When a sheet of V2ClF2Br3 is calculated with PBE (remark: doubtful: the cell and its end members may not have kept one structure), the mixing energy relative to isostructural V2Cl3Br3 and V2F3Br3 sheets is -13.06 meV atom⁻¹.